First-principles data

wurtzite Al0.75Sc0.25N with Be on 18.8% of the cation sites and compensating vacancies on 6.25% of the N sites, stress-free, one quasi-random Al27Sc12Be9N45 cell, uniform polarization reversal through the layered hexagonal structure; r²SCAN+rVV10; mean displacement of the anion sublattice relative to the cation sublattice: 0.893 angstrom; anion effective charge Z$_{eff}$ averaged over its displacement: -2.97 e
polar orthorhombic (Pca21) HfO2 with Mg on 3.12% of the cation sites and compensating vacancies on 1.56% of the O sites, (111) film at -1% biaxial strain, one quasi-random Hf31MgO63 cell, uniform polarization reversal with oxygen crossing the cation planes, through Pbcm; r²SCAN+rVV10; mean displacement of the anion sublattice relative to the cation sublattice: 0.680 angstrom; anion effective charge Z$_{eff}$ averaged over its displacement: -2.02 e
cerium-doped ZrO$_{2}$ in the polar Pca2_1 phase, Ce on 6.25% of cation sites, (111) thin film, in-plane biaxial strain 0%, one Zr$_{30}$Ce$_{2}$O$_{64}$ quasirandom supercell, homogeneous ferroelectric switching along the polar/spacer layer-exchange path; r²SCAN+rVV10; mean displacement of the anion sublattice relative to the cation sublattice: 0.555 angstrom; anion effective charge Z$_{eff}$ averaged over its displacement: -1.96 e
Hf$_{0.5}$Zr$_{0.5}$O$_{2}$:Sc (Pca2₁, 6.25% cation-site substitution, 1.56% of O sites vacant for charge balance), Hf$_{15}$Zr$_{15}$Sc$_{2}$O$_{63}$ SQS (one configuration), (001) film strained biaxially by -1%, collective polarization reversal, anions crossing the cation planes, Pbcm-mediated; r²SCAN+rVV10; mean displacement of the anion sublattice relative to the cation sublattice: 0.698 angstrom; anion effective charge Z$_{eff}$ averaged over its displacement: -1.99 e